First-principles data

According to optPBE-vdW, rhombohedral Fe7Ni in R-3m, no. 166 has a density of states within about 0.4 eV of the Fermi level of 1.018 states/eV per atom, a spin polarisation near the Fermi level of -22.18 % and a largest spin moment on one atom of 2.601 μB.

According to BEEF-vdW, Ti5NbCo6 in C2/m has a density of states within about 0.4 eV of the Fermi level of 0.937 states/eV per atom.

According to r²SCAN-L, Re substituting for Au in B11 TiAu in P4/nmm (1 in 16) (remark: doubtful: the average over energy may be far from the value at the Fermi level itself, and can even change the other way) has a density of states within about 0.4 eV of the Fermi level of 0.677 states/eV per atom.

At the HSE06 level, A15 trimolybdenum silicide shows a density of states within about 0.4 eV of the Fermi level of 0.367 states/eV per atom.

According to HSE06, the Mo_{i}⁰ defect in tetragonal In3MoZr4 in P4/mmm, no. 123 (cell size N_atoms = 32) has a density of states within about 0.4 eV of the Fermi level of 0.439 states/eV per atom.

According to PBEsol, Co substituting for Hf in Hf2Si in I4/mcm (1 in 16) has a density of states within about 0.4 eV of the Fermi level of 0.596 states/eV per atom, a spin polarisation near the Fermi level of 0.12 %, a net spin moment of the cell of 0.486 μB and a largest spin moment on one atom of 0.431 μB.

According to LDA, the V_{N}⁰ defect (next to 4 In) in trigonal AlAsIn2N2 in P3m1, no. 156 (cell size N_atoms = 24) has a density of states within about 0.4 eV of the Fermi level of 0.167 states/eV per atom.

According to LDA, tetragonal Ag2Ba2NiO2Se2 in I4/mmm, no. 139 has a density of states within about 0.4 eV of the Fermi level of 0.652 states/eV per atom, a spin polarisation near the Fermi level of -53.06 % and a largest spin moment on one atom of 0.917 μB.